{"compound": "single Rh atom adsorbed on Ru(0001)", "method": "r2SCAN+rVV10", "remark": "this method missed its lab check on metal adatoms", "adsorption energy from the free atom (negative if bound) [eV]": -4.908}
{"compound": "single copper adatom on copper (100) with nickel on a quarter of the top-layer lattice sites", "method": "r2SCAN+rVV10", "remark": "this method missed its lab check on metal adatoms; the added element's arrangement is assumed", "adsorption energy from the free atom (negative if bound) [eV]": -3.557}
{"compound": "Mo monomer on a monolayer of Ru strained pseudomorphically to Rh(111)", "method": "r2SCAN+rVV10", "remark": "this method missed its lab check on metal adatoms; the slab's magnetism may be an artefact; the added element's arrangement is assumed", "adsorption energy from the free atom (negative if bound) [eV]": -5.468}
{"compound": "adsorbed Ru monomer on a pseudomorphic Ta double layer on Mo(110)", "method": "GGA-PBEsol", "remark": "the same calculation in r2SCAN+rVV10 missed its lab check on metal adatoms; the added element's arrangement is assumed", "adsorption energy from the free atom (negative if bound) [eV]": -7.407}
{"compound": "a single Co adatom on one layer of pseudomorphic Cu on Co(0001)", "method": "RPBE", "remark": "the same calculation in r2SCAN+rVV10 missed its lab check on metal adatoms; the added element's arrangement is assumed", "adsorption energy from the free atom (negative if bound) [eV]": -2.490}
{"compound": "Co monomer on a monolayer of Ti strained pseudomorphically to Ta(110)", "method": "GGA-PBEsol", "remark": "the same calculation in r2SCAN+rVV10 missed its lab check on metal adatoms; functionals disagree on its spin; the added element's arrangement is assumed", "adsorption energy from the free atom (negative if bound) [eV]": -5.515}
{"compound": "isolated Co adatom on the bare GaN(10-10) surface", "method": "rev-vdW-DF2", "remark": "the same calculation in r2SCAN+rVV10 missed its lab check on metal adatoms; functionals disagree on its spin", "adsorption energy from the free atom (negative if bound) [eV]": -2.761}
{"compound": "a single H adatom on bare TiN(111), ending in Ti", "method": "RPBE", "remark": "not checked against measurements; the slab's magnetism may be an artefact", "adsorption energy from the free atom (negative if bound) [eV]": -3.447}
{"compound": "individual copper atom adsorbed on the (111) surface of gold under an equibiaxial compressive strain of 3%", "method": "r2SCAN+rVV10", "remark": "this method missed its lab check on metal adatoms", "adsorption energy from the free atom (negative if bound) [eV]": -3.030}
{"compound": "single Si atom adsorbed on Ni(111)", "method": "RPBE", "remark": "not checked against measurements", "adsorption energy from the free atom (negative if bound) [eV]": -4.692}
{"compound": "a single Si adatom on θ-TaN(0001), with a full layer of NH in the places of the next N", "method": "RPBE", "remark": "not checked against measurements; an idealized termination", "adsorption energy from the free atom (negative if bound) [eV]": -3.936}
{"compound": "single Ni atom adsorbed on Ti(0001)", "method": "GGA-PBEsol", "remark": "the same calculation in r2SCAN+rVV10 missed its lab check on metal adatoms; the program warned about an electronic state", "adsorption energy from the free atom (negative if bound) [eV]": -5.604}
{"compound": "F/Si(100)-p(2×2) (single adatom, clean surface with buckled dimers)", "method": "GGA-PBEsol", "remark": "not checked against measurements", "adsorption energy from the free atom (negative if bound) [eV]": -5.737}
{"compound": "single Rh adatom on diamond(111), with one H on each top C atom", "method": "GGA-PBEsol", "remark": "the same calculation in r2SCAN+rVV10 missed its lab check on metal adatoms; it has partly or wholly broken a bond of the surface", "adsorption energy from the free atom (negative if bound) [eV]": -2.097}
{"compound": "single Mo atom adsorbed on Zr(0001)", "method": "GGA-PBEsol", "remark": "the same calculation in r2SCAN+rVV10 missed its lab check on metal adatoms; functionals disagree on its spin", "adsorption energy from the free atom (negative if bound) [eV]": -5.189}
{"compound": "a single N adatom on bare ZrN(100)", "method": "rev-vdW-DF2", "remark": "not checked against measurements; the program warned about an electronic state", "adsorption energy from the free atom (negative if bound) [eV]": -4.476}
{"compound": "single Mo adatom on monolayer MoS2", "method": "rev-vdW-DF2", "remark": "the same calculation in r2SCAN+rVV10 missed its lab check on metal adatoms; functionals disagree on its spin", "adsorption energy from the free atom (negative if bound) [eV]": -1.715}
{"compound": "a single Ir adatom on W(110) under 1.5% of biaxial compression", "method": "GGA-PBEsol", "remark": "the same calculation in r2SCAN+rVV10 missed its lab check on metal adatoms", "adsorption energy from the free atom (negative if bound) [eV]": -8.465}
{"compound": "single Ru atom adsorbed on Mg(0001)", "method": "r2SCAN+rVV10", "remark": "this method missed its lab check on metal adatoms; the adatom is metastable, as it's lower once it enters or rearranges the surface; functionals disagree on its spin", "adsorption energy from the free atom (negative if bound) [eV]": -3.277}
{"compound": "single Si atom adsorbed on Ir(111)", "method": "GGA-PBEsol", "remark": "not checked against measurements", "adsorption energy from the free atom (negative if bound) [eV]": -6.160}
{"compound": "adsorbed Ag monomer on clean α-Al2O3(0001)", "method": "HSE06+D3(BJ)//r2SCAN+rVV10", "remark": "the same calculation in r2SCAN+rVV10 missed its lab check on metal adatoms", "adsorption energy from the free atom (negative if bound) [eV]": -0.751}